Task: estimate the PBEsol ΔSCF on r2SCAN+rVV10 geometries result for a surface Mo atom (bonded to 10 Mo, and to O and N of the adsorbate; 0.1 Å above the adsorbate-free surface's top heavy atom) beside intact adsorbed Co(CO)3(NO) on clean Mo(110) surface (coverage 0.89 per nm²) (remark: its lab check passed, but had no case like this).
Answer: binding energy of the Mo 3d5/2 photoemission line (zero at the Fermi level, calibrated using one measured line) 227.92 eV and Mo 3d5/2 core-level shift with respect to the substrate line 0.03 eV